Calculated properties

crystal & system & theory & remark & Ir 4f7/2 core-electron binding energy (CEBE) from E$_{F}$ on a scale anchored to one measured line [eV] & Ir 4f7/2 binding energy shift relative to the substrate peak [eV] & Ir 4f7/2 initial-state shift vs. the substrate line [eV] & Ir 4f7/2 core-level shift from the substrate line (final-state part only) [eV] \\
\hline
bare (111)-oriented iridium surface & surface Ir atom (bonded to H and 9 Ir; level with the adsorbate-free surface's top heavy atom; one of 4 alike) beside reacted H2 (split into 2 × H (on Ir)), surface concentration Γ = 0.98 nm⁻² & r2SCAN ΔSCF on r2SCAN+rVV10 geometries & other products may be lower & 60.31 & -0.50 & -0.50 & 0.00 \\